First-principles data

Task: estimate the r²SCAN result for trigonal In$_{2}$YBa$_{3}$O$_{6}$ (space group P$\bar{3}$m1, no. 164).
Answer: calculated density 5.92 g/cm^3

Task: estimate the r²SCAN result for orthorhombic PtRuMnV (space group Pmmm, no. 47).
Answer: 3d-projected local density of states at the Fermi level per eV per vanadium atom 1.26, 3d-projected local density of states at the Fermi level per eV per manganese atom 0.84, 4d-projected local density of states at the Fermi level per eV per ruthenium atom 1.10 and 5d-projected local density of states at the Fermi level per eV per platinum atom 0.56

Task: estimate the r2SCAN+rVV10 result for monoclinic C$_{3}$H$_{7}$N$_{2}$O$_{4}$PS (space group P2$_{1}$/c, no. 14).
Answer: average Bader volume per C atom 10.0 Å^3, average Bader volume per H atom 3.0 Å^3, average Bader volume per P atom 2.9 Å^3, average Bader volume per O atom 17.6 Å^3, average Bader volume per N atom 15.7 Å^3 and average Bader volume per S atom 24.5 Å^3

Q: What does r²SCAN give for hexagonal In$_{3}$Ni$_{2}$La$_{3}$ (space group P$\bar{6}$2m, no. 189)?
A: The E$_{form}$ is -0.48 eV/atom.

Task: estimate the r²SCAN result for FeB-type YPt (space group Pnma).
Answer: number of electrons in occupied 4d states per Y atom 2.0, DOS-weighted average of E − E$_{F}$ over occupied Y 4d states -2.74 eV, number of electrons in occupied 5d states per Pt atom 9.0 and DOS-weighted average of E − E$_{F}$ over occupied Pt 5d states -3.42 eV

Q: What does r²SCAN give for Mg8NiIn5 (space group I-4)?
A: The interband contribution to ε$_{2}$ at 0.5 eV is 211, the interband contribution to ε$_{2}$ at 0.75 eV is 140, the interband contribution to ε$_{2}$ at 1 eV is 85, the interband contribution to ε$_{2}$ at 1.25 eV is 52, the interband contribution to ε$_{2}$ at 1.5 eV is 35 and the interband contribution to ε$_{2}$ at 2 eV is 21.

Task: estimate the HSE result for orthorhombic CdPb$_{6}$TeO$_{10}$ (space group C222$_{1}$, no. 20).
Answer: computed minimum vertical gap between the valence and conduction bands 3.24 eV, computed fundamental gap including spin–orbit effects 2.93 eV and computed lowest direct energy gap with spin–orbit effects 3.12 eV

Task: estimate the r2SCAN+rVV10 result for hexagonal ScGdH$_{2}$Cl$_{4}$ (space group P$\bar{6}$m2, no. 187).
Answer: absolute value of the nuclear quadrupole coupling constant of scandium 12.5 MHz and highest Sc NQR frequency 2.69 MHz